Calculated properties

Task: estimate the rev-vdW-DF2 result for cyclo[CH(SiI₃)CHCHCHCH]* on Si-terminated PtSi(011) (lattice axes b < a < c).
Answer: nearest-neighbour C_ads–Si_surf distance 1.95 Å, longest intra-adsorbate I-Si bond length 2.47 Å, silicon–carbon bond length in the adsorbate 1.89 Å and longest C–C bond in the adsorbed species 1.56 Å

Task: estimate the vdW-DF2 result for thiophene adsorbed on bare NiSi(010), in the setting Pnma, whose b is the shortest axis (coverage 0.89 per nm², intact) (remark: the thin slab distorts; the surface is metastable, as it has a lower form).
Answer: shortest interfacial C-Si bond, adsorbate C to substrate Si 1.96 Å

Task: estimate the rev-vdW-DF2 result for CH₂NH adsorbed on the Si-terminated C54 TiSi₂(111) surface.
Answer: nearest-neighbour C_ads–Si_surf distance 2.08 Å, nearest-neighbour C_ads–Ti_surf distance 2.50 Å, nearest-neighbour N_ads–Si_surf distance 1.79 Å, nearest-neighbour N_ads–Ti_surf distance 2.19 Å, carbon–hydrogen bond length in the adsorbate 1.10 Å and carbon–nitrogen bond length in the adsorbate 1.47 Å

Q: What does rev-vdW-DF2 give for CH₃N(CH₃)CH₂CH₂NCH₂(ads) on CoSi₂(111) with Si termination?
A: The nearest-neighbour C_ads–Si_surf distance is 1.98 Å, the nearest-neighbour N_ads–Si_surf distance is 1.87 Å, the nearest-neighbour N_ads–Co_surf distance is 2.02 Å, the longest intra-adsorbate C-N bond length is 1.49 Å and the internal C-C bond length of the adsorbate is 1.53 Å.

Q: What does rev-vdW-DF2 give for CH₃C(CH₂)CH₃ adsorbed on Si-terminated t-MoSi₂(112)?
A: The nearest-neighbour C_ads–Si_surf distance is 1.94 Å and the longest C–C bond in the adsorbed species is 1.55 Å.

Task: estimate the rev-vdW-DF2 result for CH₃C(ads) on NbSi₂(101̄2) with Si termination.
Answer: nearest-neighbour C_ads–Si_surf distance 1.84 Å, nearest-neighbour C_ads–Nb_surf distance 2.32 Å, internal C-C bond length of the adsorbate 1.52 Å and carbon–hydrogen bond length in the adsorbate 1.10 Å

Q: What does rev-vdW-DF2 give for CH₃C(ads) on TaSi₂(101̄2) with Si termination?
A: The nearest-neighbour C_ads–Si_surf distance is 1.85 Å, the nearest-neighbour C_ads–Ta_surf distance is 2.27 Å, the internal C-C bond length of the adsorbate is 1.53 Å and the carbon–hydrogen bond length in the adsorbate is 1.10 Å.

Task: estimate the rev-vdW-DF2 result for cyclo-[C(CH)CCCHCH] on Si-terminated NiSi₂(111).
Answer: nearest-neighbour C_ads–Si_surf distance 1.84 Å, nearest-neighbour C_ads–Ni_surf distance 2.16 Å, longest intra-adsorbate C-H bond length 1.10 Å and longest C–C bond in the adsorbed species 1.50 Å

Q: What does rev-vdW-DF2 give for cyclo[CH₂CH₂CH₂CH₂CH₂CH₂CH₂CH]* on Si-terminated IrSi(011) (lattice axes b < a < c)?
A: The nearest-neighbour C_ads–Si_surf distance is 1.92 Å and the longest C–C bond in the adsorbed species is 1.55 Å.

Q: What does rev-vdW-DF2 give for CCHCHCHC adsorbed on Si-terminated ZrSi2(021) (axes c < a < b)?
A: The nearest-neighbour C_ads–Si_surf distance is 1.85 Å, the nearest-neighbour C_ads–Zr_surf distance is 2.22 Å, the longest C–C bond in the adsorbed species is 1.45 Å and the longest intra-adsorbate C-H bond length is 1.10 Å.

Task: estimate the rev-vdW-DF2 result for CH₂ on the mixed cobalt/silicon-terminated CoSi (100) surface.
Answer: nearest-neighbour C_ads–Si_surf distance 1.86 Å, nearest-neighbour C_ads–Co_surf distance 1.99 Å and carbon–hydrogen bond length in the adsorbate 1.10 Å

Task: estimate the rev-vdW-DF2 result for CH3CH adsorbed on Sc/Si-terminated ScSi(010) (axes c < a < b).
Answer: nearest-neighbour C_ads–Si_surf distance 1.95 Å, nearest-neighbour C_ads–Sc_surf distance 2.42 Å, longest intra-adsorbate C-H bond length 1.12 Å and internal C-C bond length of the adsorbate 1.53 Å

Q: What does r2SCAN+rVV10 give for 1,3-dimethylimidazol-2-ylidene adsorbed on amorphous SiO2 with 2.1 OSiMe3 and 2.1 OH per nm² (coverage 0.69 per nm², intact) (remark: distant slab atoms move, so it may depend on the cell's size; one small patch, and a learned potential made the glass; the surface is metastable, as it has a lower form; at best metastable, as a reacted form is lower in r2SCAN+rVV10; a bond of the surface opens)?
A: The shortest interfacial C-Si bond, adsorbate C to substrate Si is 1.89 Å and the largest adsorption-induced change in C-N bond length is -0.018 Å.

Task: estimate the rev-vdW-DF2 result for chd adsorbed on Si-terminated Mo5Si3(110) (chd: 1,3-cyclohexadiene).
Answer: nearest-neighbour C_ads–Si_surf distance 1.93 Å, nearest-neighbour C_ads–Mo_surf distance 2.55 Å and longest C–C bond in the adsorbed species 1.53 Å

Q: What does rev-vdW-DF2 give for CH₃CH₂CH₂ adsorbed on the Si-terminated TiSi(210) surface (b < c < a)?
A: The nearest-neighbour C_ads–Si_surf distance is 2.08 Å, the nearest-neighbour C_ads–Ti_surf distance is 2.49 Å, the nearest-neighbour H_ads–Ti_surf distance is 2.01 Å and the longest C–C bond in the adsorbed species is 1.54 Å.

Q: What does rev-vdW-DF2 give for CH₂N adsorbed on Si-terminated t-WSi₂(112)?
A: The nearest-neighbour C_ads–Si_surf distance is 1.99 Å, the nearest-neighbour N_ads–Si_surf distance is 1.76 Å, the carbon–hydrogen bond length in the adsorbate is 1.10 Å and the carbon–nitrogen bond length in the adsorbate is 1.46 Å.

Q: What does r2SCAN+rVV10 give for CF2 adsorbed on bare Si(100), with buckled dimers (p(2×2)) (coverage 0.85 per nm², intact)?
A: The shortest interfacial C-Si bond, adsorbate C to substrate Si is 1.95 Å and the largest adsorption-induced change in C-F bond length is 0.052 Å.